Calculated properties

α-quartz SiO2(0001) with 9.7 geminal silanols per nm², band of the O-H stretch of hydrogen-bonded OH bonded to Si (the lower in wavenumber of 2 such; one mode per cell) at the reacting site after the step O-H* + SiMe3(NMe2) → O-SiMe3* + HNMe2, 1.4 nm² cell | rev-vdW-DF2 (remark: not checked against measurements; the product may have lower forms) | I<sub>IR</sub> per cell (E ⊥ surface): 6.5 km/mol